compound, space group, case, theory, remark, formation enthalpy [eV atom⁻¹]
Ge4 Ni1 Pd2 Pt1, Pm, -, AM05, doubtful: it includes the strain energy of another functional's geometry, -0.46
Lu1 O3 Y1, R-3c, -, r2SCAN, doubtful: it includes the strain energy of another functional's geometry, -3.83
Mo1 Nb1 Re2, C2/m, -, PBEsol, -, -0.04
As2 Ba1 Cu1 Ir1, I-4m2, -, PBEsol, -, -0.51
antiperovskite Co3GaN, -, -, PET-OMat-S (machine-learned potential), -, -0.17
Re3 S5 Se1, -, 2D form, PBEsol, -, -0.38
Al2 Cr2 O9 Y2, Pbam, -, PBE+U, -, -3.20
Ba1 Ca1 Hf2 O6, I4mm, -, PBE, -, -3.38
C2 Si1 Ti1, P3m1, -, PBEsol, -, 0.28
Co1 Cu2, I4/mmm, -, r2SCAN, doubtful: it includes the strain energy of another functional's geometry, 0.12
Ta1 W1, R-3m, -, PBE, -, -0.06
O4 Pb1 Sn3, -, 2D form, PBEsol, -, -1.23
GeSi3O8, Cmmm, -, PW91, doubtful: it includes the strain energy of another functional's geometry, -2.33
Fe4 Hf1 Ta1, P6_3mc, -, LDA, doubtful: it includes the strain energy of another functional's geometry, -0.29
Al1 As2 B3 N2, R3m, -, SCAN, doubtful: it includes the strain energy of another functional's geometry, -0.36
Sn2Ge3Se5, C2/m, -, vdW-DF, -, -0.38
ordered Sn0.5Ge0.5S, Pmn2_1, -, rev-vdW-DF2, -, -0.49
Cr1 Fe1 Ge2 Ir4, R-3m, -, PET-OMat-S (machine-learned potential), -, -0.02
Fe2 Hf1 O6 Pb1, R32, -, RPBE, doubtful: it includes the strain energy of another functional's geometry, -1.38
Co1 Ge4 Ni7 Si4, Pm, -, SevenNet-0 (machine-learned potential), -, -0.41
Ag1 Mn1 Ni1 O4, Imma, -, PBE+U, -, -1.24
Hf2Ti2CN3, R-3m, -, SevenNet-l3i5 (machine-learned potential), -, -1.57
Re1 S2 Te2 W1, P-6m2, -, LDA, doubtful: it includes the strain energy of another functional's geometry, -0.24
Ti3Ta3Al2C4, P3m1, -, PBEsol, -, -0.76
Hg1 Mg2 O4 Zn1, P4mm, -, PBE, -, -1.62
In1 O6 Sr2 Ta1, I4/m, -, MACE-MPA-0 (machine-learned potential), -, -2.84
Nb1 Ti1, R-3m, -, PBEsol, doubtful: it includes the strain energy of another functional's geometry, 0.19
Ga2 O5 Zn2, P6_3/mmc, -, PBEsol, -, -1.69
ordered Al0.5Ga0.5N, Pmc2_1, -, LDA, doubtful: it includes the strain energy of another functional's geometry, -1.45
Cu2ScPd, P4/mmm, -, PBEsol, -, -0.35
S6 Sn1 W1 Zr1, P3m1, -, rev-vdW-DF2, -, -0.89
Cd2 Hg2 S1 Te3, Pm, -, PET-OMAD-S+D3(BJ) (machine-learned potential), -, -0.20